DFT results

Crystal & Symmetry & Case & Theory & Remark & E$_f$ [eV] \\
\hline
bismuth antimonate & Cmmm, no. 65 & neutral oxygen vacancy (2-fold site), vs. pure elements, 24 atoms/cell & r2SCAN & - & 2.8 \\
O$_4$SiSn & Pc, no. 7 & neutral oxygen vacancy (site 2 of 4), vs. pure elements, 24 atoms/cell & SevenNet-0 (machine-learned potential) & - & 3.8 \\
Ge$_3$Si$_5$ & Cmm2, no. 35 & neutral silicon-on-germanium antisite (next to 1 Ge and 3 Si), 32-site supercell, μ_Ge at the Ge-rich limit & PBEsol & - & -0.1 \\
B2 TaW & - & neutral tungsten vacancy, 32-site supercell, μ_Ta at the Ta-rich limit & PBE & doubtful & 2.9 \\
Ge$_5$N$_8$Si & I$\bar{4}$, no. 82 & neutral nitrogen vacancy (next to 3 Ge), vs. pure elements, 28 atoms/cell & r2SCAN+D3(BJ)-ATM & doubtful: it includes the strain energy of another functional's geometry & 2.9 \\
beta-silicon nitride & P6$_3$/m, no. 176 & neutral nitrogen vacancy (site 2 of 2), 28-site supercell, μ_N at the N-rich limit & PBEsol & doubtful & 5.7 \\
Hf$_2$O$_8$TiZr & Pm, no. 6 & neutral oxygen vacancy (next to 1 Hf and 2 Zr), vs. pure elements, 24 atoms/cell & MACE-MPA-0 (machine-learned potential) & - & 5.0 \\
Al$_3$Ga$_2$InN$_6$ & P3m1, no. 156 & neutral interstitial hydrogen atom, vs. pure elements, 36 atoms/cell & PBE & doubtful: it includes the strain energy of another functional's geometry & 2.0 \\